DFT results

Compound; Symmetry; System; Method; Result
Y6Zr3N8F2; R-3m; -; r2SCAN+rVV10; E_f -2.34 eV per atom
Gd5Rh11; F-43m; (100) surface; r2SCAN; surface energy σ 1.84 J/m2